Simulation summary

Formula	Functional	Binding energy [meV/Å²]	Spacing [Å]	Interface dipole [eV]
1L-InSe/1L-Bi2Te2S	r2SCAN+rVV10	12.75	3.568	0.034
1L-W0.25Mo0.75Se2/1L-MoSe2	r2SCAN+rVV10	17.28	3.544	0.015